formula & symmetry & system & theory & remark & result \\
\hline
In$_{3}$N$_{2}$P & P3m1 & - & DFT (LDA) & - & density of states within about 0.4 eV of the Fermi level 0.076 states/eV per atom \\
HfZr$_{2}$Ti$_{3}$Nb$_{3}$Pd$_{3}$ & Cmm2 & - & DFT (r2SCAN) & - & density of states within about 0.4 eV of the Fermi level 0.919 states/eV per atom; highest zone-centre vibration of the computed cell 248.9 cm⁻¹; energy of mixing from HfTiNbPd and ZrTiNbPd in the P4mm structure 0.440 meV/atom \\
CdPbGe$_{2}$P$_{4}$ & I$\bar{4}$ & - & HSEsol & - & density of states within about 0.4 eV of the Fermi level 0.088 states/eV per atom \\
NbWTiO$_{9}$ & P3m1 & on the lattice of NbWIrO9 & DFT (r2SCAN) & doubtful & density of states within about 0.4 eV of the Fermi level 0.402 states/eV per atom; largest spin moment on one atom 0.555 μB \\
MgScCu$_{2}$ & Immm & - & DFT (PBEsol) & - & density of states within about 0.4 eV of the Fermi level 0.634 states/eV per atom \\
Rh$_{5}$Sn & Cmmm & - & WC & - & density of states within about 0.4 eV of the Fermi level 1.205 states/eV per atom \\
Mo$_{3}$SnS$_{6}$Se$_{2}$ & P3m1 & - & r2SCAN+D3(BJ)-ATM+SOC & - & density of states within about 0.4 eV of the Fermi level 0.059 states/eV per atom \\
GaBi & P4/nmm & - & DFT (PBEsol) & doubtful & density of states within about 0.4 eV of the Fermi level 0.344 states/eV per atom \\
W$_{2}$Sn$_{2}$SSe$_{7}$ & P3m1 & - & DFT (LDA) & - & density of states within about 0.4 eV of the Fermi level 0.213 states/eV per atom \\
NbNiPt & C2/c & - & hybrid DFT (HSE06) & - & density of states within about 0.4 eV of the Fermi level 0.522 states/eV per atom; shear modulus (Hill average) 86.30 GPa; Young's modulus (Hill average) 231.2 GPa; highest zone-centre vibration of the computed cell 275.3 cm⁻¹; Poisson's ratio (Hill average) 0.340; longitudinal speed of sound in a polycrystal 5.143 km/s \\
V$_{5}$Cr & Cmmm & - & HSE12s & doubtful: it relaxed to a cell whose proportions differ from the given one's by over 8% & density of states within about 0.4 eV of the Fermi level 0.794 states/eV per atom \\
Sc4As3S & Cmmm & - & DFT (LDA) & - & density of states within about 0.4 eV of the Fermi level 0.275 states/eV per atom \\